crystal  space group  case  theory  remark  result
rhombohedral Mg₄RhAu₂  R3̄m, no. 166  -  DFT (r2SCAN)  -  principal EFG component V_zz at the Au site -5.26 ×10²¹ V/m²; asymmetry parameter η of the Au EFG tensor 0.00; Au NQCC (absolute value) 69.5 MHz; highest Au NQR frequency 34.8 MHz
tetragonal Ti₂CoAl  I4/mmm, no. 139  -  DFT (r2SCAN)  -  principal EFG component V_zz at the Co site 0.87 ×10²¹ V/m²; Co NQCC (absolute value) 8.88 MHz; highest Co NQR frequency 1.90 MHz; principal EFG component V_zz at the Al site -0.04 ×10²¹ V/m²; asymmetry parameter η of the Al EFG tensor 0.19
triclinic RbLaHg₂Br₈  P1̄, no. 2  -  r2SCAN+rVV10  -  principal EFG component V_zz at the Hg site -35.7 ×10²¹ V/m²; asymmetry parameter η of the Hg EFG tensor 0.29; Hg NQCC (absolute value) 334 MHz; highest Hg NQR frequency 169 MHz
orthorhombic La₅PdAu₂  Pbam, no. 55  -  DFT (r2SCAN)  -  Au NQCC (absolute value) 385 MHz; highest Au NQR frequency 202 MHz
triclinic Li₂SrHgF₈  P1̄, no. 2  -  r2SCAN shifted to the HSE06 gap  -  direct absorption onset at α = 10 μm⁻¹ 1.95 eV; direct absorption coefficient at 589 nm 27 per μm
GaSe/GeBi₂Te₄ bilayer  -  -  HSE06 with a spin-orbit shift  -  computed bandgap of GeBi₂Te₄ 0.532 eV; computed bandgap of GaSe 2.983 eV
cubic nickel hexacyanoplatinate  Fm3̄m, no. 225  300 K  DFT (r2SCAN)  -  four-phonon percentage of the total scattering rate of heat-carrying phonons 12; coherences' conductivity κ_C as a percentage of total lattice thermal conductivity 4
monoclinic Nd₂O₂(O₂)  C2/m, no. 12  holes in the valence band  hybrid DFT (HSE06)  -  thermopower at 900 K for a doping level of 1e+18 cm⁻³ 823 uV/K; thermopower at 900 K for a doping level of 1e+19 cm⁻³ 624 uV/K; thermopower at 900 K for a doping level of 1e+20 cm⁻³ 427 uV/K; thermopower at 900 K for a doping level of 1e+21 cm⁻³ 237 uV/K
monoclinic Ba₂ZnAsN  P2₁/m, no. 11  holes in the valence band  r2SCAN + spin-orbit coupling  The undoped crystal's own electrons and holes change the coefficient by 10 μV/K or more up to 10¹⁸ per cm³ at 900 K, and the second set's often at heavier doping and lower temperature too. Those values hang on the gap, and on giving electrons and holes the same relaxation time. r2SCAN usually makes a gap too narrow. HSE06 gives these bands a gap of 1.31 eV  thermopower at 300 K for a doping level of 1e+21 cm⁻³ 10 uV/K
tetragonal CaY₃Mg₄  P4/mmm, no. 123  -  DFT (r2SCAN)  -  Curie transition temperature 38 K; mean-field estimate of the ordering temperature 45 K; Curie–Weiss temperature 20 K; magnon energy bandwidth 148 meV
Ca2BiIrO8  Cmmm  -  r2SCAN shifted to the HSE06 gap  -  direct absorption coefficient at 589 nm 24 per μm
monoclinic Zn₄V₂O₉  P2₁, no. 4  Mn on the Zn site, Wyck. 2a, frac. coords. 0.28 0.7 0.39, most defect-favoring growth limit  r2SCAN with HSE06 band edges  -  midgap formation energy 0.31 eV
tetragonal HfPt₄Cu₃  I4/mmm, no. 139  -  DFT (r2SCAN)  -  principal EFG component V_zz at the Hf site -13.8 ×10²¹ V/m²; Hf NQCC (absolute value) 1125 MHz; highest Hf NQR frequency 241 MHz; principal EFG component V_zz at the Pt site 17.1 ×10²¹ V/m²; asymmetry parameter η of the Pt EFG tensor 0.21
yttrium scandium gallium garnet (YSGG)  -  300 K  DFT (r2SCAN)  -  median mean free path of heat-carrying phonons 72 nm; median v_g of heat-carrying phonons 3.7 km/s; median relaxation time τ of the heat carriers 18 ps
monoclinic HfFe₃Zn₉  C2/m, no. 12  -  r2SCAN + spin-orbit coupling  -  anisotropy constant K 0.65 MJ/m³; magnetocrystalline energy 0.25 meV per magnetic atom
triclinic Ni₇Rh₂Pd  P1̄, no. 2  -  r2SCAN + spin-orbit coupling  -  orbital moment of Rh with magnetisation in the [1 0.30 −0.04] direction 0.055 μ_B; orbital moment of Pd with magnetisation in the [1 0.30 −0.04] direction 0.019 μ_B; orbital moment of Rh with magnetisation in the [−0.61 1 −0.63] direction 0.054 μ_B; orbital moment of Pd with magnetisation in the [−0.61 1 −0.63] direction 0.025 μ_B